Zn₆W (space group No. 225), silver-for-zinc substitution, 1/24 substitution
functional: PBEsol
electronic density of states near the Fermi level (within about 0.4 eV): 0.617 states/eV per atom

Mg₂SrF₆ (space group No. 162)
functional: HSE06
theoretical E_g^dir: 9.433 eV

NiCr₅S₈ (space group No. 2)
functional: vdW-DF-cx
remark: not the ground state
theoretical energy band gap: 0.0 eV

AgSrBa₂ (space group No. 160), (11-20) surface plane, 6.8 Å thick
functional: r²SCAN
surface formation energy: 0.4 J/m²

ZrScSe (space group No. 129), (1 0 1) surface plane, 10.4 Å thick
functional: r²SCAN
electronic density of states near the Fermi level (within about 0.2 eV): 0.992 states/eV per atom

ordered Zr₀.₅Ti₀.₅Se₂ (space group No. 10), sulfur-for-selenium substitution (next to 2 Ti and 1 Zr), 1/16 substitution
functional: HSE06+D3(BJ)
electronic density of states near the Fermi level (within about 0.4 eV): 0.080 states/eV per atom

Mn3Ga (space group P63/mmc), (10-10) surface, 13.2 Å film
functional: HSE12s
remark: not the ground state; doubtful
work function φ: 4.5 eV

AlLiCs₂Cl₆ (space group No. 225), cadmium-for-aluminum substitution, 1/4 substitution
functional: mBEEF
highest spin magnetic moment among all atomic sites: 0.039 μB

GaZnTi, (11-20)-oriented film, thickness ≈ 8 Å
functional: PBEsol
a: 2.935 Å
lattice constant b: 7.240 Å
mean nearest-neighbour distance: 2.557 Å
separation of the outermost nuclei along the surface normal: 6.720 Å

Al₃Ga₄Ba (space group No. 123), zinc-for-aluminum substitution (8-fold site), Zn doping level: 8.33%
functional: r2SCAN+SOC
electronic density of states near the Fermi level (within about 0.4 eV): 0.263 states/eV per atom

InCu₄Ca (space group No. 216), neutral calcium-on-indium antisite defect, 24-atom simulation cell
functional: HSE12
electronic density of states near the Fermi level (within about 0.4 eV): 0.269 states/eV per atom

RuPu (space group No. 221), (1 1 0) surface plane, 7.0 Å thick
functional: PBEsol+SOC
remark: doubtful
theoretical energy band gap: 0.0 eV